Simulation summary

Formula & Symmetry & System & Theory & Remark & Result \\
\hline
LaCoPtSi2 & P4/nmm & - & GGA-PBEsol & - & computed band gap 0.00 eV \\
Rb2HfClBr5 & I4mm & - & GGA-PBEsol & doubtful: two programs disagree under PBEsol & volume 32.4 Å³ per atom \\
tetragonal Cu2PdSc2 & I4/mmm, #139 & - & r²SCAN & - & formation energy -0.52 eV per atom \\
tetragonal CaFeNiSi2 & I-4m2, #119 & biaxially strained by -3% in the (001) plane & rSCAN & - & computed band gap 0.00 eV \\